{"formula": "Ca2SiO4", "sg": "P21/c", "case": "at 600 K", "xc": "r²SCAN", "lattice thermal conductivity along the a axis [W m⁻¹ K⁻¹]": 2.5, "b-direction phonon thermal conductivity kph [W m⁻¹ K⁻¹]": 2.1, "κph ∥ c [W m⁻¹ K⁻¹]": 2.4}
{"formula": "LaZnAsSe", "sg": "R-3m", "case": "at T = 300 K", "xc": "r2SCAN+rVV10", "lattice thermal conductivity along the a axis [W m⁻¹ K⁻¹]": 3.4, "b-direction phonon thermal conductivity kph [W m⁻¹ K⁻¹]": 3.4, "κph ∥ c [W m⁻¹ K⁻¹]": 0.74}